[r2SCAN] GaLa3OS5 (space group Pnma): mean La Bader volume = 20.2 Å3, mean Ga Bader volume = 12.2 Å3, mean O Bader volume = 13.2 Å3, mean S Bader volume = 26.8 Å3